DFT results

With r2SCAN+rVV10, we obtain for In2(SO4)3·5H2O (space group P-1) an effective mass of holes at 7° to the b-axis of 8.6 m₀ and a valence-band hole effective mass at an angle of 7° to the reciprocal axis a* of 32 m₀.
Calculations on Cs2PdH4 (space group P42/mnm) with r2SCAN+rVV10 yield a hole eff. mass (ab plane) of 16 m₀ and a hole effective mass along the c axis of 7.1 m₀.
With r2SCAN+U, we obtain for V2P3O12 (space group P21/c) a valence-band hole effective mass at an angle of 2° to the reciprocal axis a* of 3.1 m₀, a mh* along b of 5.1 m₀ and an effective hole mass along a direction tilted 2° from the c axis of 7.8 m₀.
Calculations on WK3F8 (space group Cmc21) with r2SCAN+U yield a mh* along b of 44 m₀.
Calculations on KLiBe2Cl6 (space group R-3) with r2SCAN+rVV10 yield a hole eff. mass (ab plane) of 7.4 m₀ and a hole effective mass along the c axis of 17 m₀.
With r2SCAN+rVV10, we obtain for Tb2BaTe4 (space group Pnma) a hole mass along the a-axis of 0.25 m₀, a hole effective mass along the c axis of 0.92 m₀ and a mh* along b of 1.6 m₀.
Calculations on K2PbP2O7 (space group P-1) with r2SCAN yield an effective mass of holes at 6° to the b-axis of 4.4 m₀, a hole mass mh at 15 degrees from [10−1] of 38 m₀ and a hole mass mh at 25 degrees from [111] of 50 m₀.
Calculations on MnLaFrSe3 (space group Cmcm) with r2SCAN+rVV10 yield a hole mass along the a-axis of 1.7 m₀, a hole effective mass along the c axis of 4.4 m₀ and a mh* along b of 6.9 m₀.
Calculations on BPBr6 (space group Pnma) with r2SCAN+rVV10 yield a hole mass along the a-axis of 3.3 m₀, a mh* along b of 16 m₀ and a hole effective mass along the c axis of 20 m₀.
Calculations on Sc6ReO12 (space group R-3) with r2SCAN yield a hole eff. mass (ab plane) of 44 m₀ and a hole effective mass along the c axis of 42 m₀.
Calculations on Ag3IF2 (space group C2/m) with r2SCAN yield a mh* along b of 2.1 m₀, a valence-band hole effective mass at an angle of 6° to the reciprocal axis a* of 3.3 m₀ and an effective hole mass along a direction tilted 6° from the c axis of 17 m₀.
With r2SCAN+rVV10, we obtain for RuC4O4I2 (space group C2/c) a hole mass mh at 7 degrees from [10−1] of 2.2 m₀, a hole mass mh at 24 degrees from [101] of 26 m₀ and a mh* along b of 44 m₀.
With r2SCAN, we obtain for PdZnLiF6 (space group P42nm) a hole eff. mass (ab plane) of 40 m₀.
Calculations on Ga2PbBr8 (space group C2/m) with r2SCAN+rVV10 yield a valence-band hole effective mass at an angle of 12° to the reciprocal axis a* of 2.0 m₀, a mh* along b of 5.0 m₀ and an effective hole mass along a direction tilted 12° from the c axis of 7.1 m₀.
Calculations on Ac6TcO12 (space group R-3) with r2SCAN yield a hole eff. mass (ab plane) of 4.4 m₀ and a hole effective mass along the c axis of 6.1 m₀.
Calculations on NaGeBr3 (space group R3c) with r2SCAN+rVV10 yield a hole eff. mass (ab plane) of 0.44 m₀ and a hole effective mass along the c axis of 0.39 m₀.
Calculations on AuAgCs2Cl6 (space group I4/mmm) with r2SCAN+rVV10 yield a hole eff. mass (ab plane) of 0.50 m₀ and a hole effective mass along the c axis of 0.46 m₀.
With r2SCAN+rVV10, we obtain for Fe2CsS3 (space group Cmcm) a hole effective mass along the c axis of 3.6 m₀, a hole mass along the a-axis of 11 m₀ and a mh* along b of 20 m₀.
Calculations on YAgCsCl6 (space group C2) with r2SCAN+rVV10 yield a mh* along b of 3.2 m₀ and a hole mass along the a-axis of 29 m₀.
Calculations on Ga2CoTeO8 (space group Cmmm) with r2SCAN+U yield a hole mass along the a-axis of 1.6 m₀, a mh* along b of 1.8 m₀ and a hole effective mass along the c axis of 1.9 m₀.
With r2SCAN, we obtain for CdHgGeO4 (space group Cmcm) a hole effective mass along the c axis of 1.3 m₀, a hole mass along the a-axis of 1.7 m₀ and a mh* along b of 8.9 m₀.
With r2SCAN, we obtain for ZnSrOSe (space group P63mc) a hole eff. mass (ab plane) of 0.72 m₀ and a hole effective mass along the c axis of 2.8 m₀.
With r2SCAN+rVV10, we obtain for C4H6N4O4 (space group P-1) a hole mass mh at 10 degrees from [01−1] of 4.3 m₀ and a hole mass mh at 23 degrees from [011] of 16 m₀.
Calculations on C14H16N6O2 (space group Cc) with r2SCAN+rVV10 yield a hole effective mass at 18° from the normal to the ab plane of 7.2 m₀, a mh at 18° to [100] of 13 m₀ and a mh* along b of 19 m₀.